Computed values

Sn4Se3S (Pm) / r2SCAN+rVV10 / shortest Sn–S bond length: 2.62 angstrom / shortest Sn–Se bond length: 2.75 angstrom
La2PtO2 (I4/mmm), (101) surface, ending in La over O / r²SCAN / surface energy per unit area: 0.71 J/m²
SrZnPF (P4/nmm), neutral Zn vacancy, Zn-rich / r²SCAN / formation energy E_f: 1.94 eV
Ba2Pd2Ga3 (C2/m), (001) surface, ending in Ga over Ba / r²SCAN / mean of the two principal surface stresses (tension positive): -1.0 N/m